{"compound": "melt-quenched amorphous Si₀.₄₂Al₀.₂₃Mg₀.₂₃Sr₀.₁₂O₀.₇N₀.₅₅", "method": "r2SCAN+rVV10", "remark": "a learned potential made the glass; this method failed its lab check; its conductivities tend to be low", "Allen–Feldman κ at 600 K [W m⁻¹ K⁻¹]": 1.23}